* GaP (F-43m) with Ge on 1.56% of the P sites (3.9×10²⁰ cm⁻³), periodic array of neutral dopants, at the undoped r2SCAN lattice, no spin-orbit coupling: TASK on r²SCAN geometries (remark: not checked against measurements; the mass is rough, as the band is strongly mixed) band velocity renormalization v/v<sub>undoped</sub> at the Fermi surface (corrected for Brillouin-zone folding) 0.87
* a-In-Ga-O (cation ratio In:Ga = 1:1), O atom (bonded to 2 In and 1 Ga at 1.80 to 2.16 Å), defect-free, quenched sample 5: LAK on r²SCAN geometries (remark: such values missed their lab check; a learned potential made the glass) nuclear quadrupole coupling constant C_Q of ¹⁷O 4.86 MHz
* 4H-SiC, silicon-on-carbon antisite adjacent to an interstitial fluorine atom (Si<sub>C</sub>–F<sub>i</sub>), 4H polytype, charge 0, spin 1/2, on the hexagonal site of C, about Cs symmetry, nucleus: Si with 4 C at 1.88 to 1.89 Å, 4.84 Å from the atom with the most spin: PBEsol on HSE06 geometries (remark: this charge is never the stable one; the isotropic part lacks core polarization) ²⁹Si isotropic hyperfine coupling constant -14.9 MHz, ²⁹Si anisotropic HFCC A<sub>aniso</sub> (A∥ = A<sub>iso</sub> + 2A_aniso) -2.84 MHz
* interstitial H in amorphous In-Hf-Zn oxide (In:Hf:Zn = 3:1:2), mean over sites: DD-PBE0 + transition-state theory with r²SCAN prefactors (remark: a learned potential made the glass; not checked against measurements) order of magnitude (log10) of the per-second rate at which the proton moves to another O by its lowest-barrier hop at 100 °C, charge state +1 5.2, order of magnitude (log10) of the per-second rate at which the proton moves to another O by its lowest-barrier hop at 250 °C, charge state +1 7.4
* isolated Ru adatom on Zn(0001) at an A step (square microfacet): PBEsol (remark: the same calculation in r2SCAN+rVV10 missed its lab check on metal adatoms; the adatom is metastable, as it's lower once it enters or rearranges the surface; the adatom is partly embedded, or the surface buckles under it; probably depends on the cell's size) adatom adsorption energy at the lower step edge, referenced to the isolated atom (negative if bound) -6.029 eV
* a parallel bilayer of CdI2-type ZnI2 in AbC AbC stacking, sites lettered from the bottom, anions in capitals: LDA (remark: not checked against measurements) interlayer separation measured between the facing planes of atoms 3.372 Å, ω<sub>shear</sub> (rigid layers) 13.4 cm^-1, layer-breathing phonon frequency with the layers treated as rigid 25.1 cm^-1
* Cu in Fm-3m, substitutional Mg-Mg pair on Cu sites, 108-site supercell, 3.54 Å apart, on lattice sites 3.57 Å apart, sharing 4 host neighbours: RPBE on rescaled r²SCAN geometries (remark: the same calculation in r2SCAN missed its lab check on indium's pairs in Cu and Ag) binding energy of the complex (positive if association is favoured) 0.027 eV
* HfSiO4 in I41/amd, Co on Hf's site, charge +1, spin 3, about C1 symmetry, nucleus: Co with 5 O at 1.93 to 2.13 Å, part of the defect and with the most spin: DD-PBE0 on HSE06 geometries (remark: not checked against measurements; a lower, rearranged state exists; the ground state is unsure) ⁵⁹Co NQCC 204 MHz
* bare ZrN(100) surface, etch step *NH + HF(g) → F (on 1 Zr) + *NH-H (HF splitting its H-F bond; once the site has reacted with 1 HF), 1.36 nm² cell: r²SCAN+rVV10 N-H separation at the saddle point (bond formed in the reaction) 1.74 Å, F-H separation at the saddle point (bond broken in the reaction) 0.99 Å, lower limit of the imaginary vibrational frequency at the transition state 192 cm^-1
* one S atom on freestanding graphene with a 21.8° 5-7 tilt boundary: transition-state theory on RPBE-D3(0) on r²SCAN+rVV10 geometries (remark: not checked against measurements; bonds of the sheet break open; a lower site may be missing; the atom probably desorbs more easily than it passes; rough, by a factor of ten or more; no tunnelling) lg(k<sub>cross</sub>/s⁻¹) for the barrier through the sheet (from the landing site, 25 °C) -68.2, lg(k<sub>cross</sub>/s⁻¹) for the barrier through the sheet (from the landing site, 400 °C) -23.4
* clean (110) surface of molybdenum, C atom (bonded to 3 H, and to 3 Mo of the surface) of intact adsorbed CH3, coverage 0.89 per nm²: PBEsol ΔSCF on r²SCAN+rVV10 geometries BE(C 1s) relative to the Fermi edge with single-line experimental calibration 284.30 eV
* YF<sub>3</sub>(010) carrying one additional YF<sub>3</sub> formula unit, reaction Y(hfac)3* → Y(hfac)3(g) at the added Y atom (originally bonded to 6 F), 1.66 nm² cell: RPBE//r²SCAN+rVV10 (remark: not checked against measurements) E<sub>des</sub>(etch product) -1.74 eV
* one Y atom on free-standing monolayer InSe with one Se vacancy in the upper face: r²SCAN+rVV10 (remark: not checked against measurements; may not be converged; a trap on the path costs more to leave; from below, a trap on the path costs more to leave) through-layer migration barrier for an atom landing on the upper face, relative to its landing site 0.81 eV, through-sheet diffusion barrier from below, starting at the landing site 0.44 eV
* α-cristobalite SiO<sub>2</sub> (101) with silanol number α<sub>OH</sub> = 4.9 nm⁻² (single silanols), C atom (in C6H16HfN2O; bonded to 3 H and C; one of 2 alike) of the adsorbed product of the step O-Hf(NEtMe)3* + O → O-HfO(NEtMe)2* + NEtMe (earlier: Hf(NEtMe)4 binds at O-H and loses NEtMe as HNEtMe), coverage 0.61 per nm²: HSE06 ΔSCF on r²SCAN+rVV10 geometries (remark: its lab check passed, but had no case like this; the product may have lower forms) C 1s core-level binding energy (CLBE, from the surface's pre-adsorption vacuum level, aligned to one measured peak) 290.30 eV
* SnF<sub>4</sub> in its bulk form in I4/mmm, etch reaction SnF4(s) + N2H4(g) → SnF4(N2H4)(g): rev-vdW-DF2//r²SCAN+rVV10 (remark: only r2SCAN+rVV10 has a lab check's verdict) overall reaction energy, normalized per atom removed 0.18 eV
* non-crystalline In–Ga–Zn oxide with [In]:[Ga]:[Zn] = 3:2:1, O atom (bonded to 3 In and 1 Ga at 1.99 to 2.28 Å), defect-free, quenched sample 8: LAK on r²SCAN geometries (remark: such values missed their lab check; a learned potential made the glass; the sign means little, as η is near 1) nuclear quadrupole coupling constant C_Q of ¹⁷O -3.03 MHz
* SiH<sub>3</sub>Cl at Ni-terminated Ni<sub>2</sub>Si(100) (δ phase, b < a < c axis convention) precovered by 13.4 Si per nm², 1.05 nm² cell: rev-vdW-DF2 Si-H bond length of the adsorbed species 1.49 Å, Si-Cl bond length of the adsorbed species 2.08 Å
* bulk PbF2 in Fm-3m, etch reaction PbF2(s) + 2 CH3OH(g) → Pb(OCH3)2(g) + 2 HF(g): r²SCAN+rVV10 overall reaction energy, normalized per atom removed 3.57 eV
* amorphous In-Zn oxide (In:Zn = 5:1), hydroxyl's H at interstitial H (charge -1; with two electrons trapped on metals): HSE06 on r²SCAN geometries (remark: such values missed their lab check, which had only other elements; a learned potential made the glass; most sites may ionize in a larger cell; some sites aren't minima in HSE06; most sites include a lasting rearrangement of the glass; most sites are probably less stable than at charge +1) mean abs(C_Q) for ²H over 29 sites 0.215 MHz, magnitude of the ²H NQCC C_Q, lowest of 29 sites 0.103 MHz, max. absolute ²H QCC (C_Q, 29 sites) 0.285 MHz, 1σ spread in the magnitude of C_Q(²H) across 29 sites 0.053 MHz, ²H nuclear quadrupole coupling constant C_Q for H on O coordinated to 2 In and 1 Zn (mean absolute value, 7 sites) 0.203 MHz, ⟨abs(C_Q)⟩ of ²H over 12 sites whose O is bonded to 3 In 0.228 MHz
* (V_O + 2H) defect near the interface of SiO<sub>2</sub> on the polar surfaces of GaN, 1.4 Å into the amorphous SiO2 from interface 2, the N face, (000-1), of GaN against SiO2: HISS (remark: one site in one model; a metastable level in HSE06; the same calculation in HSE06 missed its lab check) +1/0 trap level above the GaN valence band edge 2.21 eV
* Hf<sub>0.25</sub>Zr<sub>0.75</sub>O<sub>2</sub> in the tetragonal P42/nmc structure with Sr replacing 6.25% of the cations, charge-balanced by vacancies on 3.12% of the O sites, stress-free, one quasi-random Zr23Hf7Sr2O62 cell: r²SCAN+rVV10 (remark: not checked against measurements; the tetragonal cell is distorted, and is tetragonal only on average; nearer to cubic than to tetragonal) mean high-frequency relative permittivity 4.90
* amorphous In-Zn oxide (In:Zn = 1:5), O atom (bonded to 1 In and 2 Zn; 3.78 Å from the defect) at interstitial H (charge +1; as a hydroxyl; nearest metals Zn at 2.4 Å, Zn at 2.5 Å, Zn at 2.5 Å, Zn at 2.6 Å and Zn at 2.6 Å): r²SCAN (remark: such values missed their lab check; a learned potential made the glass; includes a lasting rearrangement of the glass) nuclear quadrupole coupling constant C_Q of ¹⁷O 3.46 MHz, quadrupolar asymmetry 0.52
* perovskite-phase BaZrO<sub>3</sub> with 1 indium and 1 niobium co-substituted for zirconium in every 8 formula units, lowest arrangement found, stress-free, space group P-1, pseudocubic axes a ≤ b ≤ c: PBEsol (remark: not checked against measurements; its symmetry isn't settled) lattice parameter a 4.160 Å, b-axis length 4.172 Å, c lattice parameter 4.174 Å, formula unit volume V<sub>fu</sub> 72.43 Å^3, average cation–anion–cation bond angle between linked octahedra 172.9 °, largest absolute difference between a cell angle and 90° 0.1 °
* Ge(001)-(2×1), bare except at the reaction site, reaction SiH2CH3* → SiH(CH3)* + H* (decomposition of an adsorbed fragment; the group's H moves to a surface Ge atom that is bonded to its site, and its Si atom bonds to a surface Ge atom that is bonded to its site) at neighbouring atoms of two dimers in one row (Ge-SiH2CH3 and Ge-H), 2.56 nm² cell: RPBE//r²SCAN+rVV10 (remark: not checked against measurements; a state with two lone dangling bonds may have a lower, spin-polarized form; the reference surface relaxed to a lower form) ΔE<sub>rxn</sub> 0.51 eV
* In<sub>2</sub>O<sub>3</sub> with an amorphous structure, O atom (bonded to 3 In; 3.62 Å from the defect) at an O vacancy with one H 3.8 Å away (charge -1; as H on metal; the missing O was bonded to 3 In; the metals nearest to the vacant site are In at 1.8 Å, In at 1.9 Å, In at 2.2 Å, In at 3.5 Å and In at 3.5 Å): r²SCAN (remark: not checked against measurements; a learned potential made the glass; it may ionize in a larger cell; metals trap two of the electrons, and in HSE06 such forms are almost never as stable as charge +1; without the cell's charged background, about 0.2 eV higher per unit of positive charge; with the core hole its sign may differ) initial-state contribution to the O 1s binding energy shift from the average over O atoms in the defect-free film -0.07 eV, initial-state O 1s core-level binding energy shift relative to the same atom in the defect-free structure 0.01 eV
* fluorite CeO<sub>2</sub>, interstitial boron atom (B<sub>i</sub>): HSE06 (remark: a lower state may be missing; this method missed its lab check on levels) zero-phonon transition energy for hole capture by the q = +2 defect 2.65 eV, d<sub>FC</sub> (hole capture, initial charge state +2) 0.76 eV, mean phonon energy E<sub>ph</sub> for capture of a hole by the +2 charge state 70 meV, classical barrier height E<sub>b</sub> for nonradiative h⁺ capture at q = +2 1.17 eV, PL peak position for radiative hole capture by the +2 charge state 1.89 eV, spectral width of the emission at T = 300 K (h⁺ capture, initial q = +2) 0.58 eV
* Pca2₁ HfO<sub>2</sub> with 6.25% Tm on cation sites, compensated by vacancies on 1.56% of O sites, stress-free, one quasi-random Hf30Tm2O63 cell: LDA (remark: not checked against measurements) B<sub>VRH</sub> 232 GPa, VRH shear modulus 111 GPa
* (100) HfF<sub>4</sub> surface, ligand transfer F* + HCOOH → HCOO* + HF, which hands HCOO to a top Hf atom (originally bonded to 6 F), 1.52 nm² cell: r²SCAN+rVV10 (remark: this method missed its lab check on barriers) activation energy E<sub>a</sub>, referenced to the adsorbed state 1.21 eV, transition-state energy relative to the separated reactants -0.51 eV, reverse activation energy from the adsorbed products 0.69 eV
* amorphous In-Ga-Zn oxide (In:Ga:Zn = 4:1:1), 12 Ga atoms, defect-free, quenched sample 7: r²SCAN with semicore states (remark: such values missed their lab check; a learned potential made the glass) absolute gallium-71 quadrupolar coupling C_Q averaged over all gallium atoms 17.2 MHz, site-averaged magnitude of the ⁷¹Ga NMR quadrupolar coupling C_Q (9 sites with 4 O in the first coordination shell) 16.8 MHz, site-averaged magnitude of the ⁷¹Ga NMR quadrupolar coupling C_Q (3 sites with 5 O in the first coordination shell) 18.7 MHz
* amorphous In-Ga oxide (In:Ga = 2:1), O atom (neighbours In at 2.12 Å (which has 5 O), In at 2.13 Å (5 O), Ga at 2.20 Å (5 O), In at 2.38 Å (6 O); 2.22 Å from the defect) at an O vacancy (charge +2; the missing O was bonded to 4 In; nearest metals In at 2.2 Å, In at 2.3 Å, In at 2.3 Å, In at 2.5 Å and In at 3.6 Å): r²SCAN ΔSCF (remark: not checked against measurements; a learned potential made the glass; without the cell's charged background, about 0.2 eV higher per unit of positive charge) O 1s core-level shift (CLS) from the mean O binding energy in the pristine film 0.14 eV
* hydroxylated monoclinic HfO<sub>2</sub> (-111) facet with 2.3 terminal OH and 2.3 μ-OH groups per nm², Cl atom (bonded to Hf of the surface) of reacted PCl3 (split into Cl2P (on Hf and O) and Cl (on Hf)), coverage 0.76 per nm²: HSE06 ΔSCF on r²SCAN+rVV10 geometries (remark: not checked against measurements; other products may be lower) ΔBE(Cl 2p3/2) vs. Cl bonded to P in PCl<sub>3</sub>(g) -3.63 eV
* WSi2 in I4/mmm, N migration by the interstitial mechanism, at the highest saddle for diffusion within the (001) plane, N next to 2 Si and 2 W: r²SCAN shortest N-Si interatomic distance 1.74 Å, shortest N-W interatomic distance 1.97 Å, distance between the N atom and the closest Si site of the perfect lattice 1.43 Å, jump length of N 1.15 Å